Simulation summary

Task: estimate the GFN1-xTB (tight binding) result for Ge3Si7 [Imm2].
Answer: longitudinal acoustic velocity (polycrystalline average) 6.688 km s⁻¹, transverse elastic wave velocity in the polycrystal 3.723 km s⁻¹ and Debye temperature from elastic wave velocities 435.9 K

Task: estimate the PBE result for orthorhombic Ni3Pd [Cmmm] (pressure: 8 GPa) (remark: doubtful: the average over energy may be far from the value at the Fermi level itself, and can even change the other way).
Answer: D(E) averaged from about 0.2 eV below to about 0.2 eV above E_F 1.390 states/eV per atom

Q: What does PBEsol give for orthorhombic SiGe [Pmma] (-0.8% axial strain in the [001] direction)?
A: The atomic volume is 21.4 Å³ per atom.

Task: estimate the GFN1-xTB (tight binding) result for orthorhombic AgCuHgI4 [P222] (under biaxial strain of +2.4% in the (100) plane).
Answer: lowest ω_opt(Γ) (< 0 if imaginary) 42.50 cm^-1

Task: estimate the PBE result for orthorhombic LuNbO4 [Cmmm].
Answer: enthalpy of formation -3.12 eV/atom

Q: What does SevenNet-l3i5 (machine-learned potential) give for monoclinic CoNiSi4 [C2/m] (under biaxial strain of +0.75% in the (001) plane)?
A: The strain energy E_s is 0.656 meV/atom and the average in-plane stress (tensile positive) is 1.093 GPa.

Task: estimate the PBEsol result for tetragonal YPd3Ge [P4mm] (under biaxial strain of +2% in the (001) plane).
Answer: atomic volume 18.1 Å³ per atom

Task: estimate the PBE result for monoclinic C2SiN4 [Cc] (under +1.5% shear between [010] and [001]).
Answer: strain energy E_s 0.702 meV/atom and shear stress 1.982 GPa